Task: estimate the HSE result for monoclinic Rh₂Au₂Ge₂Se₅S₃ in Cm.
Answer: AuRhGeS₄–AuRhGeSe₄ mixing energy (Imma endmembers as reference) 11.11 meV atom⁻¹